First-principles data

LDA (VWN) predicts that NbTi5 in Pmmm (biaxial ε∥ = +1.2%, (010) plane) has a density of electronic states g(E) within roughly 0.2 eV on either side of the Fermi level of 1.830 states/eV per atom.
r2SCAN meta-GGA predicts that hcp Cu in P63/mmc has a density of electronic states g(E) within roughly 0.2 eV on either side of the Fermi level of 0.308 states/eV per atom and a mean Fermi speed of 10.44 10⁵ m/s.
DFT (PBEsol) gives CdAu4La2Ge in R-3m (+2.4% equibiaxial strain in (10-10), other strain components zero) (remark: doubtful: the k-mesh, or the interpolation on it, may be too coarse) a density of electronic states g(E) within roughly 0.2 eV on either side of the Fermi level of 0.484 states/eV per atom.
DFT (PBEsol) gives AlZrB4 in Pmmm (+2% equibiaxial strain in (001), other strain components zero) a density of electronic states g(E) within roughly 0.2 eV on either side of the Fermi level of 0.172 states/eV per atom, a ΔE vs. the undeformed cell of 11.71 meV per atom and an average in-plane stress (tensile positive) of 9.920 GPa.